DFT results

Q: What does MACE-MPA-0 (machine-learned potential) give for MgZnSnSiO6 [R3]?
A: The formation energy from the elements is -2.22 eV/atom.